First-principles data

MS0 run on trigonal Ba5 O14 V5 (P-3m1), Y atom occupying a Ba lattice site (9-fold site), 1 in 5 (remark: doubtful: it includes the strain energy of another functional's geometry) finished: substitution energy E_sub = 0.64 eV
HISS run on BaPb3, (0001) film, about 14 Å thick, with Sb for the outermost Pb finished: E_vac − E_F = 3.49 eV
PBEsol run on orthorhombic Al2 Fe3 Mn1 Zn2 (Fmmm) finished: total magnetic moment per atom = 1.08 Bohr magnetons per atom
MS1 run on orthorhombic Ag1 Ca2 In1(001) slab (Pmma), 10.5 Å film (remark: doubtful) finished: DOS within ~0.2 eV of E_F = 0.722 states/eV per atom
PBEsol run on trigonal H6 Mn1 Na1 Rb2 (P-3m1) (remark: doubtful: differences from other cells or methods may come from unequal k-meshes, smearings or other settings) finished: maximum local spin moment = 1.679 μB
N12 run on cubic As1 Se3 Y4 (Pm-3m), Te atom occupying a Se lattice site, 1 in 12 finished: DOS within ~0.4 eV of E_F = 0.458 states/eV per atom
rigid-ion Morse (force field) run on TiSiO4 (Cmmm), (010) surface, 9.4 Å film finished: surface energy per unit area = 1.78 J/m²
HSE06 run on monoclinic Mn1 V10(001) slab (C2/m), 14.6 Å film finished: DOS within ~0.2 eV of E_F = 0.921 states/eV per atom
r²SCAN run on Cd5ZnS5Se (Cm) finished: a = 15.30 Å, length of lattice vector b = 4.113 Å, unit cell dimension c = 9.833 Å, angle between the a and c axes of the conventional cell = 105.1 °
r²SCAN run on NiNb2S4Se2, Te substituting for S (next to 3 Nb) in a sheet, 1 in 12 (remark: doubtful) finished: E_vac − E_F = 5.36 eV
r²SCAN run on Mg2Cd2Se3Te (R3m), (11-20) surface, 4.3 Å film finished: calculated energy gap = 2.94 eV
optB86b-vdW run on monoclinic Bi2 Mg1 O4 (C2/m), As atom occupying an O lattice site (next to 1 Bi and 2 Mg), 1 in 16 finished: cell spin magnetic moment = 0.999 μB, maximum local spin moment = 0.306 μB